DFT results

When a Ta-for-Ga substitution ($\mathrm{Ta_{Ga}}$) in tetragonal AlGaSb$_{2}$ (space group No. 115) (ordered alloy, at the chemical-potential limit that minimizes the defect formation energy, μ_Ta = -0.41 eV and μ_Ga = -0.32 eV referenced to the elements) is calculated with r2SCAN+rVV10 with HSE06 band edges (remark: not checked against measurements), the defect formation energy of the +2 charge state for E$_{F}$ at the valence band edge is 2.70 eV, the defect formation energy of the +1 charge state for E$_{F}$ at the valence band edge is 2.63 eV, the defect formation energy of the 0 charge state for E$_{F}$ at the valence band edge is 2.92 eV, the defect formation energy of the -1 charge state for E$_{F}$ at the valence band edge is 4.34 eV, the defect formation energy of the -2 charge state for E$_{F}$ at the valence band edge is 5.60 eV and the formation energy ΔE$_{f}$ with the Fermi level at the center of the bandgap is 2.92 eV. We ran HSE06 on a Pt-for-Ta substitution ($\mathrm{Pt_{Ta}}$) in B-tantalum(V) oxide (space group No. 15) (chemical potentials referenced to the elemental phases) (remark: an unsure finite-size correction; a hybrid suits this metal reservoir poorly; not checked against measurements) and found that its defect formation energy of the -5 charge state for E$_{F}$ at the valence band edge is 28.17 eV. When a K interstitial ($\mathrm{K_{i}}$) in Y$_{3}$Al$_{5}$O$_{12}$ garnet (best-case growth conditions for incorporation, μ_K = 0 eV with the elemental standard state as zero) is calculated with r2SCAN with HSE06 band edges (remark: a lower state may be missing; not checked against measurements), the defect formation energy of the +1 charge state for E$_{F}$ at the valence band edge is 2.25 eV, the defect formation energy of the -1 charge state for E$_{F}$ at the valence band edge is 15.20 eV and the formation energy ΔE$_{f}$ with the Fermi level at the center of the bandgap is 5.38 eV. When interstitial Mg in luzonite Ga3AlAs4 (space group P-43m) (an ordered alloy, with the pure elements as reservoirs) is calculated with HSE06 (remark: a lower state may be missing; the guest may have taken a host atom's site; not checked against measurements), the defect formation energy of the 0 charge state for E$_{F}$ at the valence band edge is 1.97 eV. When a Ba-for-Ge substitution ($\mathrm{Ba_{Ge}}$) in triclinic Ge$_{4}$Se$_{3}$S (space group No. 2) (ordered alloy, site 2i, 1 × S + 2 × Se at ⟨d⟩ = 2.53 Å, defect-favouring growth conditions, Δμ(Ba) = -5.01 eV and Δμ(Ge) = 0 eV vs. the elements) is calculated with r2SCAN+rVV10 with HSE06 band edges (remark: not checked against measurements), the defect formation energy of the 0 charge state for E$_{F}$ at the valence band edge is 1.07 eV and the formation energy ΔE$_{f}$ with the Fermi level at the center of the bandgap is 1.07 eV. When Sb on Al's site in Ga7AlAs8 (space group F-43m) (an ordered alloy, in the growth that favours it most, with chemical potentials relative to the elements of 0 eV for Sb and -1.25 eV for Al) is calculated with r2SCAN with HSE06 band edges (remark: not checked against measurements), the defect formation energy of the +2 charge state for E$_{F}$ at the valence band edge is 0.15 eV, the defect formation energy of the +1 charge state for E$_{F}$ at the valence band edge is 0.89 eV, the defect formation energy of the 0 charge state for E$_{F}$ at the valence band edge is 2.11 eV and the formation energy ΔE$_{f}$ with the Fermi level at the center of the bandgap is 1.63 eV. We ran r2SCAN with HSE06 band edges + a polaron self-interaction correction on Al on Dy's site in Dy2O3 (space group Ia-3) (on the 8a site with 6 O neighbours at a mean 2.28 Å, in the growth that favours it most, with chemical potentials relative to the elements of -6.92 eV for Al and -7.83 eV for Dy) (remark: the guest's 4f shell is frozen; not checked against measurements) and found that its defect formation energy of the +1 charge state for E$_{F}$ at the valence band edge is 1.08 eV. We ran r2SCAN with HSE06 band edges + a polaron self-interaction correction on an Ag-for-In substitution ($\mathrm{Ag_{In}}$) in cubic Al$_{3}$InP$_{4}$ (space group No. 215) (ordered alloy, at the chemical-potential limit that minimizes the defect formation energy, μ_Ag = 0 eV and μ_In = -0.68 eV referenced to the elements) (remark: not checked against measurements) and found that its defect formation energy of the -1 charge state for E$_{F}$ at the valence band edge is 2.93 eV and its formation energy ΔE$_{f}$ with the Fermi level at the center of the bandgap is 1.73 eV. We ran r2SCAN with HSE06 band edges on a Na-for-Si substitution ($\mathrm{Na_{Si}}$) in orthorhombic silicon carbodiimide nitride (space group No. 41) (growth conditions Δμ_Na = -1.44 eV and Δμ_Si = -2.98 eV, measured from the elemental solids or gases) (remark: the host itself is unstable; the chemical potentials are unsure; not converged with the cell's size; not checked against measurements) and found that its defect formation energy of the +2 charge state for E$_{F}$ at the valence band edge is 4.23 eV, its defect formation energy of the +1 charge state for E$_{F}$ at the valence band edge is 5.16 eV, its defect formation energy of the 0 charge state for E$_{F}$ at the valence band edge is 6.01 eV, its defect formation energy of the -1 charge state for E$_{F}$ at the valence band edge is 7.85 eV and its defect formation energy of the -2 charge state for E$_{F}$ at the valence band edge is 10.33 eV. We ran r2SCAN+rVV10 with HSE06 band edges on Cl on As's site in Al2SbAs (space group P-4m2) (an ordered alloy, in the growth that favours it most, with chemical potentials relative to the elements of -2.47 eV for Cl and -1.22 eV for As) (remark: not checked against measurements) and found that its defect formation energy of the +2 charge state for E$_{F}$ at the valence band edge is 0.69 eV, its defect formation energy of the 0 charge state for E$_{F}$ at the valence band edge is 2.15 eV, its defect formation energy of the -2 charge state for E$_{F}$ at the valence band edge is 5.81 eV and its formation energy ΔE$_{f}$ with the Fermi level at the center of the bandgap is 2.02 eV. We ran HSE06 on a Li-for-Al substitution ($\mathrm{Li_{Al}}$) in monoclinic Al$_{7}$InN$_{8}$ (space group No. 8) (atomically ordered alloy, substitution at the 2a Wyckoff site, 4 neighbouring N atoms, average site–N distance 1.91 Å, atoms exchanged with the pure elements) (remark: not checked against measurements) and found that its defect formation energy of the +3 charge state for E$_{F}$ at the valence band edge is 5.41 eV and its defect formation energy of the +2 charge state for E$_{F}$ at the valence band edge is 5.69 eV. When W on Cd's site in zinc-blende CdTe (space group F-43m) (with the pure elements as reservoirs) is calculated with HSE06 (remark: a hybrid suits this metal reservoir poorly; not checked against measurements), the defect formation energy of the +2 charge state for E$_{F}$ at the valence band edge is 2.65 eV and the defect formation energy of the +1 charge state for E$_{F}$ at the valence band edge is 3.38 eV. When a Zr-for-In substitution ($\mathrm{Zr_{In}}$) in tetragonal AlInP$_{2}$ (space group No. 115) (under the most favourable growth conditions for the dopant, Δμ_Zr = -2.99 eV and Δμ_In = -0.62 eV relative to the elemental phases) is calculated with r2SCAN with HSE06 band edges (remark: the defect may not keep this charge in a larger cell; not checked against measurements), the defect formation energy of the -2 charge state for E$_{F}$ at the valence band edge is 7.54 eV. We ran r2SCAN+rVV10 with HSE06 band edges on a Mo interstitial ($\mathrm{Mo_{i}}$) in B1 lead(II) selenide (best-case growth conditions for incorporation, μ_Mo = 0 eV with the elemental standard state as zero) (remark: a lower state may be missing; not checked against measurements) and found that its defect formation energy of the +6 charge state for E$_{F}$ at the valence band edge is 2.02 eV, its defect formation energy of the +5 charge state for E$_{F}$ at the valence band edge is 1.65 eV, its defect formation energy of the +4 charge state for E$_{F}$ at the valence band edge is 1.41 eV, its defect formation energy of the +3 charge state for E$_{F}$ at the valence band edge is 1.76 eV, its defect formation energy of the +2 charge state for E$_{F}$ at the valence band edge is 2.22 eV and its formation energy ΔE$_{f}$ with the Fermi level at the center of the bandgap is 2.84 eV. When a Pd interstitial ($\mathrm{Pd_{i}}$) in monoclinic Al$_{7}$ScN$_{8}$ (space group No. 8) (ordered phase of the alloy, optimal growth conditions for incorporation, Pd chemical potential -0.13 eV relative to its elemental reference) is calculated with r2SCAN with HSE06 band edges (remark: a lower state may be missing; not converged with the cell's size; the host itself is unstable; the chemical potentials are unsure; not checked against measurements), the defect formation energy of the 0 charge state for E$_{F}$ at the valence band edge is 5.21 eV, the defect formation energy of the -1 charge state for E$_{F}$ at the valence band edge is 10.43 eV, the defect formation energy of the -2 charge state for E$_{F}$ at the valence band edge is 15.71 eV, the defect formation energy of the -3 charge state for E$_{F}$ at the valence band edge is 21.32 eV and the formation energy ΔE$_{f}$ with the Fermi level at the center of the bandgap is 5.21 eV. We ran r2SCAN with HSE06 band edges + a polaron self-interaction correction on a Li-for-Ga substitution ($\mathrm{Li_{Ga}}$) in cubic Al$_{3}$GaP$_{4}$ (space group No. 215) (ordered alloy, at the chemical-potential limit that minimizes the defect formation energy, μ_Li = -1.19 eV and μ_Ga = -0.94 eV referenced to the elements) (remark: not converged with the cell's size; not checked against measurements) and found that its defect formation energy of the -1 charge state for E$_{F}$ at the valence band edge is 3.24 eV.